r2SCAN+rVV10 run on Sr2CoSbO6 [P-1] finished: formation energy from the elements = -2.3 eV/atom
DFT-r2SCAN run on ScAlSe3 [C2/m] finished: formation energy from the elements = -1.4 eV/atom
r2SCAN+rVV10 run on vanadium nickel antimonide (VNiSb2) [P-3m1] finished: formation energy from the elements = -0.2 eV/atom
DFT-r2SCAN run on cesium rubidium sodium hydride (CsRbNa2H4) [P4mm] finished: formation energy from the elements = -0.3 eV/atom
DFT-r2SCAN run on copper silver gold silicide (Cu3Ag2AuSi) [R-3m] finished: formation energy from the elements = 0.1 eV/atom
r2SCAN+rVV10 run on LiAcSe2 [P3m1] finished: formation energy from the elements = -1.9 eV/atom
r2SCAN0 run on ScP3O9 [P-6c2] finished: formation energy from the elements = -2.8 eV/atom
DFT-r2SCAN run on Rh8Zn intermetallic [I4/mmm] finished: formation energy from the elements = 0.0 eV/atom
DFT-HSE06 run on Y(SeO3)F [P2_1/m] finished: formation energy from the elements = -2.5 eV/atom
r2SCAN+U run on Cs2MnBrCl4 [P4/mmm] finished: formation energy from the elements = -1.8 eV/atom
DFT-r2SCAN run on strontium palladium indium fluoride (SrPdInF) [P4/nmm] finished: formation energy from the elements = -1.9 eV/atom
r2SCAN+U+rVV10 run on thallium vanadium bromide (TlVBr3) [P6_3/mmc] finished: formation energy from the elements = -1.1 eV/atom
r2SCAN+rVV10 run on rubidium copper manganese chloride (Rb2CuMnCl6) [P4/mbm] finished: formation energy from the elements = -1.7 eV/atom
DFT-r2SCAN run on BaLaFe8 [I4/mmm] finished: formation energy from the elements = 0.1 eV/atom
DFT-PBE run on barium holmium palladium oxide (BaHo2PdO5) [P4/mbm] finished: formation energy from the elements = -2.7 eV/atom
DFT-r2SCAN run on Os3Te8 [R-3] finished: formation energy from the elements = 0.0 eV/atom